crystal  case  functional  remark  net charge on Mo from ground-state IAO population analysis [e]
amorphous SiO2 on monolayer MoS2  Mo atom (bonded to 5 S at 2.35 to 2.39 Å; 2.3 Å from the defect's centre; 3.0 Å into the monolayer MoS2 from the other interface) at an S vacancy (charge 0; 1.5 Å into the monolayer MoS2 from the interface) in a stack  HSE06 on HSE06+D3(BJ) geometries  one small model of the interface; includes a wider rearrangement of the stack; atoms move off their sites  0.38